single P atom on free-standing 1H-MoS2 (monolayer), two S vacancies, one per face, at the shortest possible distance by RPBE-D3(0) on r²SCAN+rVV10 geometries (remark: barely checked against measurements) -> binding energy Eb at the lowest-energy site (with respect to the isolated atom, positive for binding) 4.31 eV, deepest-site energy with respect to the adsorbed atom on the undefected layer -3.45 eV
HfO2 (Pca21), Si on Hf's site next to interstitial O, charge +1, spin 1/2, about C1 symmetry by r²SCAN on HSE06 geometries (remark: the electron may be partly the host's own) -> total spin population on the Hf atoms 0.00 electrons, total spin population on the O atoms 1.00 electrons, total spin population on the Si atoms -0.01 electrons
Pd2Al3 (P-3m1), cleavage on the (10-10) plane, D513 structure, cut between atomic planes 1.22 Å apart, with Al outermost on one side and Pd and Al on the other by r²SCAN -> unrelaxed E_sep (opening δ = 1.4 Å) 2.260 J/m^2, unrelaxed E_sep (opening δ = 1.9 Å) 2.767 J/m^2, unrelaxed E_sep (opening δ = 2.6 Å) 3.112 J/m^2, unrelaxed E_sep (opening δ = 3.6 Å) 3.322 J/m^2, rigid separation energy in the large-separation limit 3.402 J/m^2
Ni3Si in the amorphous state, melt-quench amorphous model, starting magnetic order ferromagnetic by r²SCAN on PBEsol geometries (remark: one sample is partly crystalline; this functional tends to overestimate metals' moments; a learned potential made the glass) -> Fermi-level density of states 0.68 states/(eV atom), energy above the Pm-3m crystal 0.134 eV/atom
clean Ru(0001), band of the W-C stretch of C bonded to O and W (2 modes per cell) at the reacting site after the step W(CO)6 → W(CO)5* + CO*, supercell cross-section 1.0 nm² by GGA-PBEsol (remark: such values missed their lab check in r2SCAN+rVV10; the product may have lower forms) -> intensity-weighted average harmonic wavenumber 402 cm^-1
zinc-blende gallium arsenide, Ir replacing Ga, charge +1, spin 1/2, about C3v symmetry, nucleus: Ga with 4 As at 2.44 to 2.48 Å, 4.08 Å from the atom with the most spin, mean of 3 alike by r²SCAN on HSE06 geometries (remark: sensitive to the k-mesh; rough, as it's sensitive to the k-mesh; the isotropic part lacks core polarization; in a test radical the isotropic part was over 25% off the all-electron value) -> Fermi contact term for ⁶⁹Ga 146 MHz, dipolar hyperfine coupling T(⁶⁹Ga) (A∥ = A_iso + 2T) 9.44 MHz
rutile (titanium dioxide), Ru replacing Ti, total magnetization (μB): 3 for q = +1, 2 for q = 0, metastable minimum for q = +1 by HISS (remark: depends on the cell's size; such values missed their lab check) -> vertical emission energy for radiative capture of an electron by the defect in charge state +1 1.41 eV, vertical photoionisation energy for electron release from charge state 0 3.23 eV
H3O⁺-promoted hydrolysis of the Si–O bond in the Zr silicate model cluster SiF3-OZr(OH)3 in water, with 3 extra explicit water molecules and 1 M etchant, via an associative route by ωB97M-V/SMD//B3LYP-D4 (remark: this method missed its lab check; the metal has fewer neighbors than in many solids, so may react far more easily than its film; the metal may hold too few waters; forms with a further bridge, which can be much lower, were left out) -> ΔG‡ component at 25 °C from the electronic energy in vacuum 94.5 kJ/mol, implicit-solvent correction to the activation free energy at 25 °C -45.5 kJ/mol, ZPE contribution to ΔG‡ at 25 °C -3.1 kJ/mol, thermal correction to ΔH‡ at 25 °C (ZPE not included) -8.0 kJ/mol, entropic component of the activation free energy (−TΔS, 25 °C) 19.0 kJ/mol